formula & system & theory & remark & result \\
\hline
clean (110)-oriented RuAl surface & Cl atom (bonded to Ti, and to Ru of the surface; one of 4 alike) of intact adsorbed TiCl4, surface coverage 1.00 nm⁻² & r2SCAN+rVV10 & partly dissociated, with a bond stretched by over 18%; at best metastable, as a reacted form is lower & bond length Cl-Ti 2.39 Å; bond length Cl-Ru (to the surface) 2.50 Å; height above the adsorbate-free surface's top heavy atom 2.5 Å \\
clean (100)-oriented TiN surface & Cl atom (bonded to Ti of the surface) of reacted SiH2Cl2 (split into ClH2Si (on Ti) and Cl (on Ti)), surface coverage 0.86 nm⁻² & r2SCAN+rVV10 & other products may be lower & bond length Cl-Ti (to the surface) 2.35 Å; height above the adsorbate-free surface's top heavy atom 2.4 Å \\
clean (10$\bar{1}$0)-oriented AlN surface & Cl atom (bonded to Ti, and to Al of the surface; one of 4 alike) of intact adsorbed TiCl4, surface coverage 1.08 nm⁻² & r2SCAN+rVV10 & partly dissociated, with a bond stretched by over 18% & bond length Cl-Ti 2.57 Å; bond length Cl-Al (to the surface) 2.32 Å; height above the adsorbate-free surface's top heavy atom 2.1 Å \\
clean Ir(111) & Cl atom (bonded to Ti, and to Ir of the surface; one of 3 alike) of intact adsorbed TiCl4, surface coverage 0.98 nm⁻² & r2SCAN+rVV10 & - & bond length Cl-Ti 2.43 Å; bond length Cl-Ir (to the surface) 2.41 Å; height above the adsorbate-free surface's top heavy atom 2.5 Å \\